Simulation summary

When Al replacing Si complexed with B replacing C (Al_{Si}–B_{C}) in 4H-carborundum (4H polytype, charge +1, spin 1/2, on the hexagonal site of Si and the quasi-cubic site of C, about Cs symmetry, nucleus: Si with 3 C at 1.87 to 1.90 Å and 1 B at 1.93 Å, 1.93 Å from the atom with the most spin) is calculated with hybrid DFT (HSE06) (remark: this charge is never the stable one; probably depends on the cell's size; the isotropic part lacks core polarization), the principal ²⁹Si hyperfine value (smallest in size) is 11.8 MHz, the principal ²⁹Si hyperfine value (middle in size) is 12.0 MHz and the principal ²⁹Si hyperfine value (largest in size) is 13.4 MHz.

We ran LAK with a full core hole on r2SCAN geometries on an O atom (neighbours Ga at 1.92 Å (which has 5 O), Ga at 1.98 Å (5 O), Zn at 2.04 Å (4 O), In at 2.29 Å (6 O)) in amorphous phase of In-Ga-Zn-O with 2:1:1 cation stoichiometry (non-defective cell, melt-quench realization 8, spectrum broadened by 1 eV, photon energies calibrated using the experimental ZnO peak) (remark: such values missed their lab check; a learned potential made the glass) and found that its onset of the O K-edge absorption (where the cross-section reaches 0.25 Mb) is 532.24 eV, its centroid of the O K-edge absorption (over 528 to 548 eV) is 538.88 eV, its peak energy of the O K-edge absorption (1st of 3 peaks) is 533.9 eV, its peak energy of the O K-edge absorption (2nd of 3 peaks) is 539.7 eV and its peak energy of the O K-edge absorption (3rd of 3 peaks) is 542.7 eV.

When an O atom (bonded to 1 Ga at 1.84 Å and 2 In at 2.12 to 2.17 Å; 5.5 Å from the defect's centre; 3.4 Å into the amorphous InGaZnO4 from the other interface) at an O vacancy (charge 0; 6.5 Å into the amorphous InGaZnO4 from the interface) in a stack of a-HfO2/a-InGaZnO4 stack is calculated with hybrid DFT (HSE06) (remark: one small model of the interface), the intrinsic-atomic-orbital (IAO) charge of O (ground state) is -0.84 e.

When an In atom (bonded to 5 O; to 6 O without the defect; 2.54 Å from the defect) at an O vacancy (charge +2; the missing O was bonded to 2 In and 1 Zn; nearest metals Zn at 2.3 Å, In at 2.5 Å, In at 2.9 Å, Zn at 3.2 Å and In at 3.2 Å) in amorphous In-Zn oxide (In:Zn = 5:1) is calculated with HSE06 on r2SCAN geometries (remark: such values missed their lab check, which had only other elements; a learned potential made the glass; the sign means little, as η is near 1), the quadrupole coupling C_Q of ¹¹⁵In is -246 MHz.